We ran harmonic transition-state theory on r2SCAN+rVV10//rev-vdW-DF2 on the reaction Ru(dmpd)2* → Ru(CH3C(CH)CHC(CH2)CH3)(dmpd)* + H* on Ru(0001) precovered with 5.0 H per nm² (1.59 nm² cell, dmpd: 2,4-dimethylpentadienyl) (remark: the same calculation in rev-vdW-DF2 missed its lab check on clean surfaces' barriers; the search may have missed a lower arrangement of the layer; the barrier may be too low, as DFT didn't follow the whole path; any barrier to entering the layer is left out; no saddle, as the path falls straight to the products; may be too fast, as any rise to the separated fragments isn't counted) and found that its log10 of the reactive sticking probability at 300 °C, assuming no blocking by the layer is 0.0.

We ran harmonic transition-state theory on optB88-vdW//rev-vdW-DF2 on the reaction MoO2Br2* → MoO2Br* + Br* on Mo(110) precovered with 10.7 O per nm² (1.12 nm² cell) (remark: the same calculation in rev-vdW-DF2 missed its lab check on clean surfaces' barriers; the layer has a lower arrangement that the search missed; the barrier may be too high, as the path starts above the reactants' lowest state; the layer rearranges into a higher form than its reference, and a lower one may exist) and found that its log10 of the reactive sticking probability at 300 °C, assuming no blocking by the layer is 0.0.